r²SCAN gives the (11-20) surface of MgPbSnSe3 (P3m1) (8.3 Å film) an electron affinity of 3.35 eV.
r²SCAN gives a neutral In vacancy in In2PAs (P3m1) (36-atom cell, from the pure elements) a formation energy of 1.46 eV.
PBEsol gives ScZrRuCo (P4mm, tetragonal) a formation energy of -0.50 eV/atom.
r2SCAN+rVV10 predicts that a Mn-on-Ta substitution (MnTa) in TaPtZn2 (P4mm, tetragonal) (1/8 substitution) has a substitution energy of 0.42 eV.
PBEsol predicts that Ga substituting for Al (next to 6 Al and 8 Ru) in Ru3AuAl4 (Pmmm) (1 in 16) has a substitution energy of 0.71 eV.
r2SCAN+D3(BJ) predicts that a Zr-on-Ir substitution (ZrIr) in B2 IrAl (1/16 substitution) has a substitution energy of 3.32 eV.
HSE06 predicts that the (11-20) face of AgAuPdSn (P3m1, trigonal) (film thickness 9.2 Å) has a work function of 4.43 eV.
r²SCAN predicts that SrMg2Cu2Sn2 (R-3m, rhombohedral) has a lattice constant a of 4.527 Å, a lattice constant c of 26.66 Å, a density of 5.273 g/cm³, a mean distance to the nearest neighbour of 2.801 Å and a shortest distance between two atoms of 2.642 Å.
LDA predicts that Np2TaRh9 (P-3m1, trigonal) has a calculated band gap of 0.00 eV.
r²SCAN gives neutral antisite Al on the Ge sublattice (AlGe) (site 5 of 5) in Zr4AlGe7 (C2, monoclinic) (48 atoms per supercell) a density of states within about 0.4 eV of the Fermi level of 0.227 states/eV per atom.
vdW-DF-cx gives HfZrTaS6 (P312) a density of states within about 0.2 eV of the Fermi level of 0.404 states/eV per atom.
HSE06 gives MnCoFe2Pt4Pd2Ni2 (Pm) a calculated band gap of 0.00 eV.
r2SCAN-L predicts that the (110) surface of IrPtGe4 (I41/amd) (8.4 Å film) (remark: doubtful) has a density of states within about 0.2 eV of the Fermi level of 0.458 states/eV per atom.
PBEsol predicts that neutral antisite Fe on the Pt sublattice (FePt) in FeCo2PtN (P4/mmm, tetragonal) (30 atoms per supercell) has a density of states within about 0.4 eV of the Fermi level of 0.918 states/eV per atom, a spin polarisation near the Fermi level of -50.53 %, a net spin moment of the cell of 37.62 μB and a largest spin moment on one atom of 2.992 μB.
PET-OMAD-S (machine-learned potential) predicts that V10CuAu (C2/m, monoclinic) has a formation energy of 0.00 eV/atom.
HSE06+D3(BJ) predicts that a neutral Zr vacancy defect (VZr) in Zr2Br3Cl3 (P-62m, hexagonal) (24 atoms per supercell) has a calculated widest gap near the Fermi level of 1.684 eV and a calculated gap between filled and empty levels of 1.684 eV.
optB88-vdW predicts that a (001) thin film of VMo11 (roughly 13 Å in thickness, corresponding to a {110} face of the cubic parent) has a calculated band gap of 0.00 eV.
PBEsol predicts that a Cu-on-Ag substitution (CuAg) (next to 2 Ag, 4 Al and 6 Zn) in Ag3Zn4Al2 (C2/m, monoclinic) (1/12 substitution) has a density of states within about 0.4 eV of the Fermi level of 0.287 states/eV per atom.
HSE06 gives Y4Zn3Sn (R-3m, rhombohedral) a density of states within about 0.4 eV of the Fermi level of 0.496 states/eV per atom.
HSE06 gives a neutral I vacancy defect (VI) in a sheet of CuI (36 atoms per supercell) an ionization energy of 5.79 eV.
PBEsol gives VFe2Pt2 (C2/m, monoclinic) (remark: doubtful; without LO-TO splitting) a highest zone-center phonon frequency of 251 cm-1.
PBEsol gives a Cu-on-Co substitution (CuCo) (next to 5 Co, 1 Ru and 8 Si) in RuCo4Si5 (P4/mmm, tetragonal) (1/16 substitution) a substitution energy of 1.61 eV.
PBEsol predicts that the (100) face of β-BiFeO3 (film thickness 11.1 Å) (remark: not the ground state; doubtful: the result may have an error that comes from the set-up or the analysis) has a largest spin moment on one atom of 2.853 μB.
PBEsol predicts that Mg2Cd2Zn4Te5Se3 (Pm, monoclinic) has a mean electron effective mass of 0.10 m_e.
WC predicts that a neutral Sn vacancy defect (VSn) in Rh6SnSb (Fm-3m, cubic) (32 atoms per supercell) has a density of states within about 0.4 eV of the Fermi level of 1.108 states/eV per atom.
PBEsol predicts that a neutral As-on-In antisite (site 3 of 4) in In4Al2N5As (Cm) (36-atom cell, from the pure elements) has a formation energy of 1.78 eV.
LDA predicts that a neutral Ta vacancy defect (Va_Ta) in TaV2Fe3 (P4/mmm, tetragonal) (24 atoms per supercell) has a spin polarisation near the Fermi level of 5.91 %, a net spin moment of the cell of 1.793 μB and a largest spin moment on one atom of 0.248 μB.
optPBE-vdW predicts that a Hf-on-Ti substitution (Hf_Ti) in Ti2VMo2 (R-3m, rhombohedral) (1/14 substitution) (remark: doubtful: it includes the strain energy of another functional's geometry) has a substitution energy of 0.39 eV.
PET-OMAD-S (machine-learned potential) gives neutral antisite Bi on the Mg sublattice (BiMg) (site 1 of 3) in Mg5Y6Bi (Immm, orthorhombic) (vs. pure elements, 24 atoms/cell) a formation energy of -1.46 eV.
PBEsol gives a (10-10) thin film of NiGe (with a thickness of about 10 Å) a lattice constant a of 3.909 Å, a lattice constant b of 4.945 Å, a mean distance to the nearest neighbour of 2.394 Å and a height between the outermost atoms of 8.524 Å.
r²SCAN gives a neutral F vacancy defect (Va_F) (site 1 of 5) in NaHf2VF11 (C2/m, monoclinic) (30 atoms per supercell) a net spin moment of the cell of 7 μB and a largest spin moment on one atom of 2.421 μB.
PBEsol predicts that a Mn-on-Co substitution (MnCo) (site 2 of 9) in Ir5Co9 (P3m1, trigonal) (dopant: Mn, 11.1%) has a lattice constant a of 2.616 Å, a lattice constant c of 28.32 Å, a mean distance from the doped site to its 12 nearest neighbours of 2.566 Å and a change in volume per atom of -0.158 %.